DFT results

With PW91, we obtain for rhombohedral Co9MoTa2 [R3m] a density of electronic states g(E) within roughly 0.4 eV on either side of the Fermi level of 0.954 states/eV per atom.

With PBE+D3(BJ), we obtain for hexagonal ZrW3S8 [P-6m2] a density of electronic states g(E) within roughly 0.4 eV on either side of the Fermi level of 0.125 states/eV per atom.

Calculations on hexagonal Cu5W [P6322] (at a pressure of 9 GPa) with r²SCAN yield a density of electronic states g(E) within roughly 0.4 eV on either side of the Fermi level of 0.578 states/eV per atom.

Calculations on Cu2NiSnS4 [Fmm2] with r²SCAN yield a density of electronic states g(E) within roughly 0.4 eV on either side of the Fermi level of 0.594 states/eV per atom.

Calculations on monoclinic Sn2Si4C5Ge [Pm] (+1% axial strain along [100] at fixed cross-section) with GGA-PBE yield a density of electronic states g(E) within roughly 0.4 eV on either side of the Fermi level of 0.089 states/eV per atom, a strain energy per atom of 1.231 meV per atom and a uniaxial stress σ (positive in tension) of 2.895 GPa.

With GGA-PBEsol, we obtain for orthorhombic SnMo3S8 [Pmm2] (remark: doubtful: the average over energy may be far from the value at the Fermi level itself, and can even change the other way) a density of electronic states g(E) within roughly 0.4 eV on either side of the Fermi level of 0.224 states/eV per atom.

With rev-vdW-DF2, we obtain for rhombohedral YLaB6C6 [R3m] a density of electronic states g(E) within roughly 0.4 eV on either side of the Fermi level of 0.190 states/eV per atom.

Calculations on Pt4GeSi3 [Pmn21] with revPBE yield a density of electronic states g(E) within roughly 0.4 eV on either side of the Fermi level of 0.258 states/eV per atom.